Ga on Si's site near the interface of Si3N4 on the polar faces of GaN, 4.0 Å into the amorphous Si3N4 from interface 1, the Ga face, (0001), of GaN against Si3N4, at a site bonded to 4 N
functional: HSE
remark: one site in one model; a metastable level; the glass itself may hold the carrier; this method missed its lab check
vertical trap level above EV of GaN, charge state 0 → -1: 1.64 eV
Franck-Condon shift in the final state of the 0 → -1 charge transition: 0.81 eV
ΔQ between the relaxed geometries of charge states 0 and -1: 1.8 amu^½ Å

near-interface V_Ga, fully strained (pseudomorphic) Al0.25Ga0.75N on GaN(0001), 6.2 Å into the GaN from interface 1, the Ga face, (0001), of GaN against Al0.25Ga0.75N, at a site bonded to 4 N
functional: HSE
remark: one site in one model; a metastable level; a broken-symmetry spin state; this method missed its lab check
vertical trap level above EV of GaN, charge state +1 → 0: 1.07 eV
Franck-Condon shift in the final state of the +1 → 0 charge transition: 0.35 eV
vertical trap level above EV of GaN, charge state 0 → +1: 0.32 eV
Franck-Condon shift in the final state of the 0 → +1 charge transition: 0.40 eV
ΔQ between the relaxed geometries of charge states +1 and 0: 1.7 amu^½ Å

Ga vacancy near the interface between SiO2 and GaN(1-100), 1.5 Å into the GaN from interface 2, at a site bonded to 4 N
functional: HSE
remark: one site in one model; a metastable level; the defect moves or rebonds away from this site; this method missed its lab check
vertical trap level above EV of GaN, charge state +3 → +2: 1.71 eV
Franck-Condon shift in the final state of the +3 → +2 charge transition: 0.89 eV
vertical trap level above EV of GaN, charge state +2 → +3: -0.07 eV
Franck-Condon shift in the final state of the +2 → +3 charge transition: 0.88 eV
ΔQ between the relaxed geometries of charge states +3 and +2: 4.3 amu^½ Å